1. ZrNb₂N₃ in R32, No. 155: DFT (PBEsol) mean atomic volume 10.8 A^3/atom
2. silver tetracyanoborate (AgBC₄N₄) in P4̄3m, No. 215: DFT (LDA) mean atomic volume 17.9 A^3/atom